Computed values

trigonal VHfPtSe$_{6}$ (P3m1, trigonal) by rev-vdW-DF2 => formation enthalpy -0.77 eV per atom
tetragonal Sc$_{2}$FeZn$_{4}$Ge$_{2}$ (I4/mmm, tetragonal), ferromagnetic order by r²SCAN => formation enthalpy -0.36 eV per atom
trigonal TiRe$_{2}$S$_{4}$Se$_{2}$ (P3m1, trigonal) by LDA (remark: doubtful: it includes the strain energy of another functional's geometry) => formation enthalpy -0.61 eV per atom
Li2HgSiS3Se (Cm) by r²SCAN => formation enthalpy -0.96 eV per atom
monoclinic Zr$_{2}$Ti$_{2}$Si$_{3}$GeTe$_{4}$ (C2, monoclinic) by PBEsol => formation enthalpy -0.78 eV per atom
hexagonal SrSi$_{4}$O$_{9}$ (P-6c2, hexagonal) by WC (remark: doubtful: it includes the strain energy of another functional's geometry) => formation enthalpy -2.85 eV per atom
Be2Ag4SiGeSe8 (Amm2) by PET-MAD-S 1.6 (machine-learned potential) => formation enthalpy -0.41 eV per atom
NiCu5 (P-3m1) by RPA@PBEsol (remark: doubtful: it includes the strain energy of another functional's geometry) => formation enthalpy 0.02 eV per atom
monoclinic LaYFe$_{2}$CSi$_{2}$ (Cm, monoclinic) by PBEsol => formation enthalpy -0.69 eV per atom
orthorhombic ZnSiO$_{3}$ (Amm2, orthorhombic) by SevenNet-0 (machine-learned potential) => formation enthalpy -2.21 eV per atom; vs measured: ZnSiO3 (phase not stated): formation enthalpy -306.95 kcal/mol (298 K)
rhombohedral Pb$_{3}$Si$_{4}$C$_{3}$ (R3m, rhombohedral) by SCAN+rVV10 (remark: doubtful: it includes the strain energy of another functional's geometry) => formation enthalpy 0.79 eV per atom
tetragonal ScPd$_{5}$As (P4/mmm, tetragonal) by r²SCAN => formation enthalpy -0.75 eV per atom